We ran HSEsol on anticotunnite Na2S and found that its energy of formation is -1.14 eV per atom. Experiment gives Na2S (cubic, Fm-3m) a formation enthalpy of -372 kJ/mol, or -1.29 eV/atom (298 K).
We ran r2SCAN on Be2PO4F (#15) and found that its density is 2.39 g/cm³, its energy above competing phases is -3 meV/atom and its cohesive energy is 5.74 eV/atom.
When EuCd2 (Imma) is calculated with r2SCAN, the net moment is 0.00 μB per atom.
We ran PBEsol+DMFT at 600 K with a fixed double counting on CoHfGeTe2 (P4/nmm) (double counting: fixed, kelvin: 600) and found that its magnetic ions' share of the states at the poorer edge of the gap by DMFT, taken as 0 if there is no gap or a wide band sets it is 0.0 %.
When Cs3AsCl6 (#167) is calculated with r2SCAN+rVV10, the net moment is 0.00 μB per atom.
When NiCoFeO4 (nickel cobalt iron oxide) (#74) is calculated with r2SCAN+U, the density is 5.73 g/cm³ and the energy above competing phases is 9 meV/atom.
When LaB2N3 (#8) is calculated with r2SCAN, the density is 4.65 g/cm³, the energy above competing phases is 63 meV/atom and the cohesive energy is 6.55 eV/atom.
When Cs2RbTlBr6 (Fm-3m) is calculated with HSEsol, the theoretical least direct gap is 2.81 eV, the theoretical band gap with spin-orbit coupling is 2.70 eV, the density is 4.22 g/cm³ and the energy above competing phases is 46 meV/atom.
We ran r2SCAN on YNiC (yttrium nickel carbide) (#131) and found that its density is 5.85 g/cm³, its energy above competing phases is -37 meV/atom, its cohesive energy is 5.94 eV/atom and its states at Fermi level is 0.36 per eV per atom.
We ran r2SCAN on Th5Ge3B (P63/mcm) and found that its density is 10.10 g/cm³, its energy above competing phases is 74 meV/atom, its cohesive energy is 5.92 eV/atom and its states at Fermi level is 0.78 per eV per atom.
When RbMnF3 (rubidium manganese fluoride) (#194) is calculated with r2SCAN+U, the volume is 15.9 Å³ per atom.
When WMn4B5 (tungsten manganese boride) (#88) is calculated with r2SCAN, the energy of formation is -0.40 eV per atom.
When Ru2Br5Cl13 (P1) is calculated with r2SCAN+rVV10, the density is 2.79 g/cm³, the energy above competing phases is 35 meV/atom and the cohesive energy is 2.32 eV/atom.
When Y2KSbTe2 (#164) is calculated with r2SCAN, the energy of formation is -1.57 eV per atom.
When Cs5Rb2Ni2F11 (cesium rubidium nickel fluoride) (#107) is calculated with r2SCAN, the net moment is 0.00 μB per atom.
We ran PBE on the Ni-Co-Ga compound Ni2CoGa (#139) and found that its net moment is 0.51 μB per atom.
When NbIBr3 (#2) is calculated with r2SCAN+rVV10, the net moment is 0.00 μB per atom.
When Ca2Fe2O5 (calcium iron oxide) (#46) is calculated with r2SCAN+U, the theoretical least direct gap is 2.29 eV.
When TlGdMg2O5 (thallium gadolinium magnesium oxide) (#63) is calculated with r2SCAN, the largest atomic moment is 6.83 μB, the magnetisation is 0.00 T and the lead of parallel spins over the best other order is -1 meV per magnetic atom.
We ran PBEsol on SrPd2Si2 (strontium palladium silicide) (#139) and found that its volume is 18.1 Å³ per atom.
When Cs2AcBr5 (Cmcm) is calculated with HSE06, the theoretical least direct gap is 5.25 eV.
We ran r2SCAN on CrVO4 (chromium vanadium oxide) (#109) and found that its net moment is 0.50 μB per atom.
We ran r2SCAN+rVV10 on RePbO4F (#4) and found that its volume is 14.5 Å³ per atom.
We ran r2SCAN+rVV10 on RbI3 (rubidium iodide) (#62) and found that its shear modulus is 5 GPa and its Young's modulus is 14 GPa.